At the r2SCAN on HSE06 geometries level, a vanadium-on-Al substitution in wurtzite aluminium nitride (P6$_3$mc) (charge -1, spin 3/2, about C1 symmetry, nucleus: N with 3 Al at 1.83 to 1.85 Å and 1 V at 2.07 Å, 2.07 Å from the atom with the most spin) (remark: in a test radical the isotropic part was over 25% off the all-electron value) shows an isotropic ¹⁴N hfcc of -0.65 MHz and a nitrogen-14 anisotropic hyperfine parameter (A∥ − a)/2 of -0.57 MHz.

According to DD-PBE0 on HSE06 geometries, N$_{\mathrm{B}}$ in hexagonal boron nitride (at the measured lattice, charge +1, spin 1/2, about D3h symmetry, nucleus: N with 1 N at 1.38 Å and 2 B at 1.48 Å, 1.38 Å from the atom with the most spin, mean of 3 alike) has an isotropic ¹⁴N hfcc of 1.45 MHz, a nitrogen-14 anisotropic hyperfine parameter (A∥ − a)/2 of 6.89 MHz, a ¹⁴N quadrupole coupling constant e²qQ/h of 5.53 MHz and a spin-up minus spin-down electron count in the atom's Voronoi cell of 0.109 electrons.

At the HSE06 level, the Sc$_{\mathrm{Ga}}$–As$_{\mathrm{N}}$ pair in wurtzite gallium mononitride (P6$_3$mc) (charge +2, spin 1, about Cs symmetry, nucleus: N with 4 Ga at 1.91 to 1.97 Å, 3.23 Å from the atom with the most spin, mean of 4 alike) shows an isotropic ¹⁴N hfcc of 3.59 MHz, a nitrogen-14 anisotropic hyperfine parameter (A∥ − a)/2 of 2.66 MHz, a ¹⁴N quadrupole coupling constant e²qQ/h of -0.49 MHz, an electric field gradient asymmetry parameter of 0.77, a spin-up minus spin-down electron count in the atom's Voronoi cell of 0.100 electrons and a local s-channel spin population (PAW-sphere projection) of 0.004 electrons.

According to PBEsol on HSE06 geometries, Ir$_{\mathrm{i}}$ in beta-trisilicon tetranitride (charge +1, spin 1, about S6 symmetry, nucleus: N with 3 Si at 1.76 Å and 1 Ir at 2.46 Å, 2.46 Å from the atom with the most spin, mean of 6 alike) has an isotropic ¹⁴N hfcc of 9.29 MHz, a nitrogen-14 anisotropic hyperfine parameter (A∥ − a)/2 of 2.18 MHz, a ¹⁴N quadrupole coupling constant e²qQ/h of -0.90 MHz and a spin-up minus spin-down electron count in the atom's Voronoi cell of 0.082 electrons.